Formula	Symmetry	Method	Result
Ni2GeSi	P2_1/m	DFT-PBEsol	E_form -0.5 eV atom⁻¹
Ta2Mo2Co11Ni	Amm2	EAM (force field)	cell volume per atom 12 Å³ per atom